First-principles data

r2SCAN meta-GGA run on SbB2O4F (P32) finished: average QTAIM atomic volume of Sb = 17.5 Å3, average QTAIM atomic volume of B = 1.1 Å3, average QTAIM atomic volume of O = 12.5 Å3, average QTAIM atomic volume of F = 14.9 Å3
r2SCAN meta-GGA run on Sr5O(AsO4)3 (P63/m) finished: average QTAIM atomic volume of Sr = 17.1 Å3, average QTAIM atomic volume of As = 7.8 Å3, average QTAIM atomic volume of O = 16.7 Å3
r2SCAN meta-GGA run on MgZr2Rh5B2 (P4/mbm) finished: average QTAIM atomic volume of Mg = 5.1 Å3, average QTAIM atomic volume of Zr = 12.7 Å3, average QTAIM atomic volume of Rh = 18.3 Å3, average QTAIM atomic volume of B = 7.6 Å3
r2SCAN meta-GGA run on La6PtGa2 (P-62m) finished: average QTAIM atomic volume of La = 27.3 Å3, average QTAIM atomic volume of Pt = 35.2 Å3, average QTAIM atomic volume of Ga = 33.8 Å3
r2SCAN meta-GGA run on Sc3MnB7 (Cmcm) finished: average QTAIM atomic volume of Sc = 9.7 Å3, average QTAIM atomic volume of Mn = 9.4 Å3, average QTAIM atomic volume of B = 9.9 Å3
r2SCAN meta-GGA run on BaTeF6 (C2/m) finished: average QTAIM atomic volume of Ba = 26.8 Å3, average QTAIM atomic volume of Te = 13.2 Å3, average QTAIM atomic volume of F = 18.2 Å3
r2SCAN meta-GGA run on ScSeS (C2/m) finished: average QTAIM atomic volume of Sc = 10.5 Å3, average QTAIM atomic volume of Se = 29.5 Å3, average QTAIM atomic volume of S = 28.1 Å3
r2SCAN meta-GGA run on Sr2YIn3 (Cmmm) finished: average QTAIM atomic volume of Sr = 21.3 Å3, average QTAIM atomic volume of Y = 19.6 Å3, average QTAIM atomic volume of In = 40.9 Å3
r2SCAN+rVV10 run on CaMg2Sb2 (P-3m1) finished: average QTAIM atomic volume of Ca = 15.3 Å3, average QTAIM atomic volume of Mg = 7.5 Å3, average QTAIM atomic volume of Sb = 55.2 Å3
r2SCAN+rVV10 run on Na3Nd2SbSe6 (C2/m) finished: average QTAIM atomic volume of Na = 9.7 Å3, average QTAIM atomic volume of Nd = 19.8 Å3, average QTAIM atomic volume of Sb = 21.9 Å3, average QTAIM atomic volume of Se = 37.7 Å3
r2SCAN+rVV10 run on La3SiTe2 (Immm) finished: average QTAIM atomic volume of La = 24.4 Å3, average QTAIM atomic volume of Si = 38.6 Å3, average QTAIM atomic volume of Te = 42.3 Å3
r2SCAN+rVV10 run on Sn6SbSe3S2 (C2/m) finished: average QTAIM atomic volume of Sn = 23.4 Å3, average QTAIM atomic volume of Sb = 32.3 Å3, average QTAIM atomic volume of Se = 29.3 Å3, average QTAIM atomic volume of S = 26.9 Å3
r2SCAN+rVV10 run on Ca2AuSb (Fm-3m) finished: average QTAIM atomic volume of Ca = 14.3 Å3, average QTAIM atomic volume of Au = 33.9 Å3, average QTAIM atomic volume of Sb = 40.8 Å3
r2SCAN+rVV10 run on Rb2MgBr4 (I4/mmm) finished: average QTAIM atomic volume of Rb = 29.3 Å3, average QTAIM atomic volume of Mg = 5.8 Å3, average QTAIM atomic volume of Br = 40.7 Å3
r2SCAN meta-GGA run on Rb3TlCr2O8 (P-3m1) finished: average QTAIM atomic volume of Rb = 26.6 Å3, average QTAIM atomic volume of Tl = 26.4 Å3, average QTAIM atomic volume of Cr = 7.3 Å3, average QTAIM atomic volume of O = 18.1 Å3
r2SCAN+U run on Ba2EuNpO6 (P-1) finished: average QTAIM atomic volume of Ba = 24.2 Å3, average QTAIM atomic volume of Eu = 16.0 Å3, average QTAIM atomic volume of Np = 14.3 Å3, average QTAIM atomic volume of O = 15.1 Å3